Calculated properties

The (010) surface of Li2TaO3 (C2/m) (8.8 Å film) was studied in HSE, where its surface energy equals 1.79 J/m2.

Within rSCAN, the (101) surface of RhGa4 (P-421c) (7.9 Å film) (remark: doubtful: it includes the strain energy of another functional's geometry) is found to have a surface energy of 0.47 J/m2.

Within PET-OMat-S (machine-learned potential), the (10$\bar{1}$0) surface of ReSiTa (P$\bar{6}$2m) (film thickness 11.8 Å) is found to have a surface energy of 2.49 J/m2.

Within GGA-PBEsol, the (101) surface of WMo4Si3 (I4/mcm) (6.6 Å film) is found to have a surface energy of 2.61 J/m2.

Within LDA, the (0001) surface of Se$_4$V$_3$ (P6$_3$/m) (film thickness 8.3 Å) (remark: doubtful: it includes the strain energy of another functional's geometry) is found to have a surface energy of 1.58 J/m2.

Within optB88-vdW, the (001) surface of Li$_2$O (P4$_2$/mnm) (film thickness 9.2 Å) (remark: doubtful: it includes the strain energy of another functional's geometry) is found to have a surface energy of 1.40 J/m2.

Within HSE, the (001) surface of Cl$_4$MgTl$_2$ (C2/m) (film thickness 15.1 Å) is found to have a surface energy of 0.07 J/m2.

The (101) surface of Co$_2$RbSe$_2$ (I4/mmm) (film thickness 3.7 Å) was studied in PET-OMat-S (machine-learned potential), where its surface energy equals 0.40 J/m2.

The (110) surface of HfMgSc$_2$ (P4/mmm) (film thickness 9.0 Å) was studied in WC (remark: doubtful: it includes the strain energy of another functional's geometry), where its surface energy equals 1.40 J/m2.

Within PET-MAD-S 1.6 (machine-learned potential), the (100) surface of BiIn$_5$Mg$_2$ (Pbam) (film thickness 16.9 Å) (remark: doubtful: the cells may differ in a second way, such as a distortion that only some of them made, so their differences needn't come from the stated change) is found to have a surface energy of 0.36 J/m2.

Within PET-MAD-S 1.6 (machine-learned potential), the (010) surface of HgZn2SSe2 (Cm) (4.0 Å film) is found to have a surface energy of 0.30 J/m2.

The (110) surface of In$_4$Sc$_5$Zr (P4/mmm) (film thickness 7.0 Å) was studied in vdW-DF3-opt1 (remark: doubtful: it includes the strain energy of another functional's geometry), where its surface energy equals 1.27 J/m2.

The (110) surface of In$_2$Sc$_3$Te$_6$ (C2/m) (film thickness 5.9 Å) was studied in r²SCAN, where its surface energy equals 0.42 J/m2.

The (110) surface of VNi2Al3 (P4/mmm) (7.8 Å film) was studied in rMS-RPBEl (remark: doubtful: it includes the strain energy of another functional's geometry), where its surface energy equals 1.89 J/m2.

Within HSE, the (11$\bar{2}$0) surface of As$_2$Bi$_2$Hf$_3$Zr (P3m1) (film thickness 3.9 Å) (remark: doubtful: it includes the strain energy of another functional's geometry) is found to have a surface energy of 0.93 J/m2.

Within PET-OMAD-S (machine-learned potential), the (110) surface of CuGaHfPd (F$\bar{4}$3m) (film thickness 6.6 Å) is found to have a surface energy of 1.59 J/m2.